the transition state for diffusion of N into the Ir(111) surface (1.7 N atoms/nm², between its most stable site up to 2.15 Å deep and that 2.15 to 4.3 Å deep) was studied in rev-vdW-DF2, where its z(N) − z(top atoms of clean surface) equals -1.98 Å, its nearest-neighbor N–Ir distance equals 1.84 Å and its Bader charge on N equals -0.77 e.